DFT results

When barium samarium cobalt oxide (BaSm2CoO5) (#71) (u: 10.3, double counting: following, bands: pbesol, kelvin: 600) is calculated with PBEsol+DMFT at 600 K with U = 10.3 eV, paramagnetic (remark: 4f levels left out; 4f moments left out), the paramagnetic DMFT band gap is 2.34 eV, the largest long-time local moment (z component, paramagnetic DMFT) is 2.86 μ_B and the maximum instantaneous local moment along a single axis (DMFT) is 2.89 μ_B. We ran PBEsol+DMFT at 600 K with J = 0.68 eV and a fixed double counting, paramagnetic on scandium manganese gallium germanide (ScMn6GaGe5) (#187) (j: 0.68, double counting: fixed, bands: pbesol, kelvin: 600) and found that its paramagnetic DMFT band gap is 0.0 eV, its largest long-time local moment (z component, paramagnetic DMFT) is 1.69 μ_B and its maximum instantaneous local moment along a single axis (DMFT) is 2.48 μ_B.